r2SCAN+rVV10 gives the etch step (*Si)2(*SiH)Si(OH) + H2O(g) + NH3(g) → (*Si)(*SiH)Si(OH)2 + *SiH + NH3(g) (H2O breaking the Si-Si back bond, with NH3 as the proton's relay) on (100) silicon with a 2×1 dimer reconstruction and every dimer atom singly H-terminated (cell area 1.18 nm²) a ZPE correction to the coadsorption energy of both molecules before reaction of 0.16 eV and a change in zero-point energy from isolated reactants to isolated products of 0.01 eV.

r2SCAN+rVV10 predicts that the etch step *GaCl2 + *N + HF(g) + H2O(g) → *GaCl2-F + *N-H + H2O(g) (HF splitting its H-F bond over GaCl2 and N, with H2O as the proton's relay) on GaN(0001), with three Cl for every four top Ga atoms (1.05 nm² cell) (remark: other bonds change too; the polar slab has an unscreened field) has a ZPE correction to the coadsorption energy of the two reactant molecules before reaction of 0.17 eV.

r2SCAN+rVV10 predicts that the etch step (*O)2SiF(OH) + HF(g) + NH3(g) → (*O)2SiF2 + H2O(g) + NH3(g) (HF replacing OH, with NH3 as the proton's relay) on hydroxylated α-quartz SiO$_2$(0001) (9.7 geminal silanols/nm²) (cell area 1.44 nm²) (remark: a lower adsorbed state, with the proton already passed, may exist; a proton is already shared or passed in the adsorbed state) has a ZPE correction to the coadsorption energy of both molecules before reaction of 0.20 eV.

r2SCAN+rVV10 gives the etch step *Hf + *OH + HF(g) + NH3(g) → *Hf-F + H2O(g) + NH3(g) (HF turning OH into H2O, with NH3 as the proton's relay) on hydroxylated m-HfO$_2$($\bar{1}$11) with 2.3 terminal and 2.3 bridging OH/nm² (1.31 nm² supercell) a ZPE correction to the coadsorption energy of the two reactant molecules before reaction of 0.21 eV and a change in zero-point energy from the separated reactants to the separated products of 0.00 eV.